Calculated properties

(Zn, O)-codoped zb-Al0.75Sc0.25N (Zn on 2.08% of cation sites, O on 2.08% of anion sites) (σ = 0, single SQS configuration, Al35Sc12ZnN47O) was studied in HSE06 on r²SCAN+rVV10 geometries (remark: this method missed its lab check), where its computed band-gap energy (counting any defect levels) equals 3.95 eV.
RP-phase Sr2TiO4 co-doped with 2 La at the Sr site and 2 Sc at the Ti site per 4 f.u. (lowest arrangement found, stress-free, space group Pc) was studied in HSE06 on r²SCAN+rVV10 geometries (remark: not checked against measurements), where its computed band-gap energy equals 4.64 eV.
B-substituted wurtzite Al0.75Sc0.25N (8.33% cation-site substitution) (σ = 0, single SQS configuration, Al32Sc12B4N48) was studied in HSE06 on r²SCAN+rVV10 geometries (remark: this method missed its lab check), where its computed band-gap energy (counting any defect levels) equals 3.38 eV.
Within HSE06 on r²SCAN+rVV10 geometries, monoclinic P21/c HfO2 with 6.25% cation-site Ba doping and 3.12% of O sites vacant for charge compensation (σ = 0, single SQS configuration, Hf30Ba2O62) (remark: not checked against measurements) is found to have a computed band-gap energy (counting any defect levels) of 5.18 eV.
Within rev-vdW-DF2, a 3-layer stack of MoSi2N4 in AbBcBbA BaAcAaB AbBcBbA stacking (registry given bottom first, anions in caps) (remark: not checked against measurements) is found to have a computed band-gap energy of 1.67 eV.
Sn-alloyed BaTiO3 perovskite with 7 Sn on the Ti sublattice per 8 formula units (one quasi-random cell, stress-free, space group Pm-3m) was studied in DD-PBE0 on r²SCAN+rVV10 geometries (remark: not checked against measurements), where its computed band-gap energy equals 3.59 eV.
Ce-doped polar orthorhombic (Pca2_1) HfO2 with Ce on 12.5% of cation sites, the dopants filling adjacent cation planes normal to the polar phase's c axis in turn (fully relaxed Hf28Ce4O64 supercell) was studied in DFT-r2SCAN (remark: not checked against measurements), where its computed band-gap energy (counting any defect levels) equals 2.27 eV.
Within DFT-PBEsol, TiO2:Al (rutile, 2 Al_Ti + 1 V_O in 8 f.u.) (lowest arrangement found, (101) film strained 50% of the way to the lattice of IrO2, space group P1) (remark: not checked against measurements) is found to have a computed band-gap energy of 2.17 eV.
Within HSE06 on r²SCAN+rVV10 geometries, polar orthorhombic (Pca21) ZrO2 with Sm on 6.25% of the cation sites and compensating vacancies on 1.56% of the O sites (stress-free, one quasi-random Zr30Sm2O63 cell, uniform polarization reversal through the tetragonal structure) (remark: 4f levels left out) is found to have a computed band-gap energy (at the transition state) of 5.02 eV.
Within HSE06 on r²SCAN+rVV10 geometries, Be-substituted wurtzite Zn0.67Mg0.33O (8.33% cation-site substitution) (stress-free, single Zn28Mg16Be4O48 special quasirandom structure, collective polarization reversal through the hexagonal-BN-like intermediate) is found to have a computed band-gap energy (at the transition state) of 3.42 eV.
magnesium-doped zinc blende ZnO, 41.7 at.% on the cation sublattice (σ = 0, single SQS configuration, Zn28Mg20O48) was studied in HSE06 on r²SCAN+rVV10 geometries (remark: this method missed its lab check), where its computed band-gap energy (counting any defect levels) equals 3.42 eV.
Hf0.5Zr0.5O2:Ce (Pca2₁, Ce on 6.25% of cation sites) ((001) film, equibiaxial strain 0%, one SQS realization, cell contents Hf15Zr15Ce2O64) was studied in r²SCAN+rVV10 (remark: not checked against measurements), where its computed band-gap energy (counting any defect levels) equals 2.38 eV.